| crystal | case | theory | remark | result |
|---|---|---|---|---|
| the reaction Co(CH3NC(CH3)NCH2)* → Co* + CH3NC(CH3)NCH2* on Co/Si-terminated CoSi(100) | - | harmonic transition-state theory on RPBE//rev-vdW-DF2 | - | log10 of the forward rate constant in s⁻¹ at 200 °C 4.4; log10 of the forward rate constant in s⁻¹ at 300 °C 5.7; log10 of the forward rate constant in s⁻¹ at 400 °C 6.6; lg(k_rev/s⁻¹) at 300 °C, site-normalised, unit coverages 7.2 |
| dissociation of adsorbed SiClF into adsorbed SiCl and adsorbed F on the Ru/Si-terminated (110) surface of CsCl-type RuSi | - | harmonic transition-state theory on rev-vdW-DF2 | this method missed its lab check on barriers | log10 of the forward rate constant in s⁻¹ at 200 °C 4.5; log10 of the forward rate constant in s⁻¹ at 300 °C 5.9; log10 of the forward rate constant in s⁻¹ at 400 °C 6.8; lg(k_rev/s⁻¹) at 300 °C, site-normalised, unit coverages 11.8 |
| splitting of CHCCH* into co-products CHC* and CH* on the (10-11) face of ruthenium | - | harmonic transition-state theory on optB88-vdW//rev-vdW-DF2 | the same calculation in rev-vdW-DF2 missed its lab check on barriers; no saddle, as the path falls straight to the products | log10 of the forward rate constant in s⁻¹ at 200 °C 4.7; log10 of the forward rate constant in s⁻¹ at 300 °C 6.2; log10 of the forward rate constant in s⁻¹ at 400 °C 7.2; lg(k_rev/s⁻¹) at 300 °C, site-normalised, unit coverages -0.1 |
| the reaction SiH4* → SiH3* + H* on Mo/Si-terminated tetragonal MoSi2(110) | - | harmonic transition-state theory on rev-vdW-DF2 | this method missed its lab check on barriers | log10 of the forward rate constant in s⁻¹ at 200 °C 12.8; log10 of the forward rate constant in s⁻¹ at 300 °C 12.9; log10 of the forward rate constant in s⁻¹ at 400 °C 12.9; lg(k_rev/s⁻¹) at 300 °C, site-normalised, unit coverages 12.8; log10 of the reactive sticking probability at 300 °C 0.0 |
| CH₃NC(CH₃)NCH₂O(ads) → CH₃NC(CH₃)NCHO(ads) + H(ads) on the Cu(111) surface | - | harmonic transition-state theory on optB88-vdW//rev-vdW-DF2 | the same calculation in rev-vdW-DF2 missed its lab check on barriers | log10 of the forward rate constant in s⁻¹ at 200 °C 5.6; log10 of the forward rate constant in s⁻¹ at 300 °C 7.0; log10 of the forward rate constant in s⁻¹ at 400 °C 7.9; lg(k_rev/s⁻¹) at 300 °C, site-normalised, unit coverages 2.9 |
| the reaction SiH3CH3* → SiH2CH3* + H* on Si-terminated MnP-type RhSi(011) (axes b < a < c) | - | harmonic transition-state theory on RPBE//rev-vdW-DF2 | the reactant is unbound in this method, so this means little | log10 of the forward rate constant in s⁻¹ at 200 °C 12.2; log10 of the forward rate constant in s⁻¹ at 300 °C 12.3; log10 of the forward rate constant in s⁻¹ at 400 °C 12.3 |
| splitting of chemisorbed CH₃NH₂ into adsorbed CH₂NH₂ and a hydrogen adatom on Al-terminated Al₃Ta(110) | - | harmonic transition-state theory on rev-vdW-DF2 | this method missed its lab check on barriers | log10 of the forward rate constant in s⁻¹ at 200 °C -3.1; log10 of the forward rate constant in s⁻¹ at 300 °C -0.4; log10 of the forward rate constant in s⁻¹ at 400 °C 1.5; log10 of the reactive sticking probability at 300 °C -8.0 |
| splitting of chemisorbed SiH₄ into adsorbed SiH₃ and a hydrogen adatom on Si-terminated NbSi₂(10-12) | - | harmonic transition-state theory on rev-vdW-DF2 | this method missed its lab check on barriers | log10 of the forward rate constant in s⁻¹ at 200 °C 13.0; log10 of the forward rate constant in s⁻¹ at 300 °C 13.1; log10 of the forward rate constant in s⁻¹ at 400 °C 13.1; lg(k_rev/s⁻¹) at 300 °C, site-normalised, unit coverages 8.5; log10 of the reactive sticking probability at 300 °C 0.0 |
| surface reaction Ni(CH₂CHCH₂)* → Ni(CH₂CHCH)* + H* on the Ni-terminated δ-Ni₂Si(100) surface (axes b < a < c) | - | harmonic transition-state theory on RPBE//rev-vdW-DF2 | - | log10 of the forward rate constant in s⁻¹ at 200 °C 4.9; log10 of the forward rate constant in s⁻¹ at 300 °C 6.3; log10 of the forward rate constant in s⁻¹ at 400 °C 7.2; lg(k_rev/s⁻¹) at 300 °C, site-normalised, unit coverages 10.3 |
| reaction MoH(EtCp)* → MoH* + (EtCp)* on Mo(110) | - | harmonic transition-state theory on r2SCAN+rVV10//rev-vdW-DF2 | the same calculation in rev-vdW-DF2 missed its lab check on barriers; the saddle has no imaginary mode on a rigid slab | log10 of the forward rate constant in s⁻¹ at 200 °C 7.4; log10 of the forward rate constant in s⁻¹ at 300 °C 8.4; log10 of the forward rate constant in s⁻¹ at 400 °C 9.1; lg(k_rev/s⁻¹) at 300 °C, site-normalised, unit coverages 10.1 |
| [Al(CH₃CH(CH₂)CH₃)2(acac)](ad) → [Al(CH₃CH(CH₂)CH₃)(acac)](ad) + CH₃CH(CH₂)CH₃(ad) on IrAl(110) (Al/Ir termination) | acac: acetylacetonate | harmonic transition-state theory on optB88-vdW//rev-vdW-DF2 | the same calculation in rev-vdW-DF2 missed its lab check on barriers; DFT didn't follow the whole path | log10 of the forward rate constant in s⁻¹ at 200 °C 6.4; log10 of the forward rate constant in s⁻¹ at 300 °C 7.3; log10 of the forward rate constant in s⁻¹ at 400 °C 8.0; lg(k_rev/s⁻¹) at 300 °C, site-normalised, unit coverages -0.9; log10 of the reactive sticking probability at 300 °C 0.0 |
| reaction Si(CH3)2(N(C(CH3)(NCH3))(CH3))* → Si(CH3)(N(C(CH3)(NCH3))(CH3))* + CH3* on Ir(111) | - | harmonic transition-state theory on r2SCAN+rVV10//rev-vdW-DF2 | the same calculation in rev-vdW-DF2 missed its lab check on barriers; only an estimate, as no saddle converged | log10 of the forward rate constant in s⁻¹ at 200 °C 8.6; log10 of the forward rate constant in s⁻¹ at 300 °C 9.3; log10 of the forward rate constant in s⁻¹ at 400 °C 9.7; lg(k_rev/s⁻¹) at 300 °C, site-normalised, unit coverages 3.3 |
| surface step TiF₄* + AlCl₂* → AlCl₂F* + TiF₃* on the aluminum-terminated (110) face of Al₃Ti | - | harmonic transition-state theory on RPBE//rev-vdW-DF2 | - | log10 of the site-normalized forward rate constant in s⁻¹ at unit coverages, 200 °C 6.3; log10 of the site-normalized forward rate constant in s⁻¹ at unit coverages, 300 °C 7.4; log10 of the site-normalized forward rate constant in s⁻¹ at unit coverages, 400 °C 8.2; lg(k_rev/s⁻¹) at 300 °C, site-normalised, unit coverages 10.4 |
| bond-breaking step that turns adsorbed Hf(NH₂)Cl into adsorbed Hf(NH₂) plus chlorine adatom on Hf/N-terminated HfN(100) | - | harmonic transition-state theory on RPBE//rev-vdW-DF2 | the program warned about an electronic state | log10 of the forward rate constant in s⁻¹ at 200 °C 0.6; log10 of the forward rate constant in s⁻¹ at 300 °C 2.7; log10 of the forward rate constant in s⁻¹ at 400 °C 4.2; lg(k_rev/s⁻¹) at 300 °C, site-normalised, unit coverages 9.6 |
| reaction Rh(C2H4)2(Cp)* → Rh(C2H4)2* + (Cp)* on Rh(111) | - | harmonic transition-state theory on optB88-vdW//rev-vdW-DF2 | the same calculation in rev-vdW-DF2 missed its lab check on barriers; the path may rise further; only an estimate, as no saddle converged | log10 of the forward rate constant in s⁻¹ at 200 °C 8.3; log10 of the forward rate constant in s⁻¹ at 300 °C 9.2; log10 of the forward rate constant in s⁻¹ at 400 °C 9.8; lg(k_rev/s⁻¹) at 300 °C, site-normalised, unit coverages -7.6; log10 of the reactive sticking probability at 300 °C 0.0 |
| NH₂* + O* -> NH* + OH* on Ni/Si-terminated NiSi (111) | - | harmonic transition-state theory on optB88-vdW//rev-vdW-DF2 | the same calculation in rev-vdW-DF2 missed its lab check on barriers; no saddle was found on the path | log10 of the site-normalized forward rate constant in s⁻¹ at unit coverages, 200 °C 5.2; log10 of the site-normalized forward rate constant in s⁻¹ at unit coverages, 300 °C 6.4; log10 of the site-normalized forward rate constant in s⁻¹ at unit coverages, 400 °C 7.3; lg(k_rev/s⁻¹) at 300 °C, site-normalised, unit coverages 9.5 |
| bond cleavage in Ta(NH₃)I₃* yielding Ta(NH₃)I₂* + I* on ε-TaN(10-11) terminated by N atoms | - | harmonic transition-state theory on rev-vdW-DF2 | this method missed its lab check on barriers; the saddle has no imaginary mode on a rigid slab | log10 of the forward rate constant in s⁻¹ at 200 °C 11.9; log10 of the forward rate constant in s⁻¹ at 300 °C 11.9; log10 of the forward rate constant in s⁻¹ at 400 °C 12.0; lg(k_rev/s⁻¹) at 300 °C, site-normalised, unit coverages 5.2 |
| reaction Al(MeCp)I2* → Al(MeCp)I* + I* on Al/Sc-terminated Al3Sc(111) | - | harmonic transition-state theory on rev-vdW-DF2 | this method missed its lab check on barriers | log10 of the forward rate constant in s⁻¹ at 200 °C 11.5; log10 of the forward rate constant in s⁻¹ at 300 °C 11.6; log10 of the forward rate constant in s⁻¹ at 400 °C 11.7; log10 of the reactive sticking probability at 300 °C 0.0 |
| elementary step CoH* + H* → Co* + H₂* on CoSi₂(111) with Si termination | - | harmonic transition-state theory on r2SCAN+rVV10//rev-vdW-DF2 | the same calculation in rev-vdW-DF2 missed its lab check on barriers; probably too high; only an estimate, as no saddle converged | log10 of the site-normalized forward rate constant in s⁻¹ at unit coverages, 200 °C 9.2; log10 of the site-normalized forward rate constant in s⁻¹ at unit coverages, 300 °C 10.4; log10 of the site-normalized forward rate constant in s⁻¹ at unit coverages, 400 °C 11.3; lg(k_rev/s⁻¹) at 300 °C, site-normalised, unit coverages 12.3 |
| reaction TiCpCl* → TiCl* + (Cp)* on Si-terminated C49-TiSi2(021) (axes a < c < b) | - | harmonic transition-state theory on optB88-vdW//rev-vdW-DF2 | the same calculation in rev-vdW-DF2 missed its lab check on barriers; the surface itself rearranges; the barrier may be far too high, as the path may not begin at the reactant's lowest pose; DFT didn't follow the whole path | log10 of the forward rate constant in s⁻¹ at 200 °C -1.3; log10 of the forward rate constant in s⁻¹ at 300 °C 1.4; log10 of the forward rate constant in s⁻¹ at 400 °C 3.2 |
| reaction CHCC* → CH* + C2* on Si-terminated IrSi(011) (axes b < a < c) | - | harmonic transition-state theory on rev-vdW-DF2 | this method missed its lab check on barriers | log10 of the forward rate constant in s⁻¹ at 200 °C -2.9; log10 of the forward rate constant in s⁻¹ at 300 °C -0.1; log10 of the forward rate constant in s⁻¹ at 400 °C 1.8; lg(k_rev/s⁻¹) at 300 °C, site-normalised, unit coverages 7.9 |
| SiBr(CH₃)₃(ads) → Si(CH₃)₃(ads) + Br(ads) on the W(110) surface | - | harmonic transition-state theory on optB88-vdW//rev-vdW-DF2 | the same calculation in rev-vdW-DF2 missed its lab check on barriers | log10 of the forward rate constant in s⁻¹ at 200 °C 8.4; log10 of the forward rate constant in s⁻¹ at 300 °C 9.0; log10 of the forward rate constant in s⁻¹ at 400 °C 9.5; lg(k_rev/s⁻¹) at 300 °C, site-normalised, unit coverages -2.3; log10 of the reactive sticking probability at 300 °C -0.3 |
| reaction cyclo[CH(SiI)CHCHCHCH]* → (Cp)* + SiI* on Si-terminated NiSi₂(111) | - | harmonic transition-state theory on rev-vdW-DF2 | this method missed its lab check on barriers | log10 of the forward rate constant in s⁻¹ at 200 °C 9.1; log10 of the forward rate constant in s⁻¹ at 300 °C 9.9; log10 of the forward rate constant in s⁻¹ at 400 °C 10.6; lg(k_rev/s⁻¹) at 300 °C, site-normalised, unit coverages 9.8 |
| bond-breaking step that turns adsorbed CH₃CH₂CH₂C into adsorbed CH₃CH₂CHC plus hydrogen adatom on Al/Ni-terminated NiAl(110) | - | harmonic transition-state theory on RPBE//rev-vdW-DF2 | - | log10 of the forward rate constant in s⁻¹ at 200 °C 4.5; log10 of the forward rate constant in s⁻¹ at 300 °C 6.1; log10 of the forward rate constant in s⁻¹ at 400 °C 7.1; lg(k_rev/s⁻¹) at 300 °C, site-normalised, unit coverages 7.7 |